First-principles data

When the reaction Ru(acac)3(g) + 12 O2(g) → Ru(s) + 15 CO2(g) + 21/2 H2(g) (acac: acetylacetonate) is calculated with optB88-vdW//rev-vdW-DF2 (remark: this method missed its lab check, putting depositions too far uphill), the E_elec(products) − E_elec(reactants) is -45.58 eV, the free energy change of the reaction at 200 °C, 1 bar of each gas is -54.50 eV, the free energy change of the reaction at 300 °C, 1 bar of each gas is -55.98 eV and the free energy change of the reaction at 400 °C, 1 bar of each gas is -57.50 eV.

When the reaction Mo((CH3)3CN)2(N(CH3)2)2(g) + 5 chd(g) → Mo(s) + 5 cyclo[CH2CH2CH2CH2CHCH](g) + 2 CH3C(CH2)CH3(g) + 4 HCN(g) (chd: 1,3-cyclohexadiene) is calculated with r2SCAN+rVV10//rev-vdW-DF2 (remark: this method missed its lab check, putting depositions too far uphill), the E_elec(products) − E_elec(reactants) is 2.32 eV, the free energy change of the reaction at 200 °C, 1 bar of each gas is -1.52 eV, the free energy change of the reaction at 300 °C, 1 bar of each gas is -2.25 eV and the free energy change of the reaction at 400 °C, 1 bar of each gas is -2.98 eV.